Computed values

H interstitial defect in a-In-Ga-Sn-Zn-O (In:Ga:Sn:Zn = 2:1:1:2 at.), structure 2, 145 atoms per cell, EF = EC, μ = ½E(H2) | r2SCAN (remark: a learned potential made the glass; not checked against measurements; the trap may ionise in a larger cell) | minimum E_form over sites (q = -1, hydroxyl next to 2 trapped electrons): 0.62 eV
interstitial H in amorphous In-Sn-Zn oxide (In:Sn:Zn = 4:1:1), 150-atom sample no. 1, Fermi level at the conduction band minimum, against ½H2 | HSE06 (remark: a learned potential made the glass; not checked against measurements) | formation energy E^f[X^q] of the lowest-energy site, q = +1: -1.43 eV | minimum E_form over sites (q = -1, non-hydride structures omitted at q = -1): 0.97 eV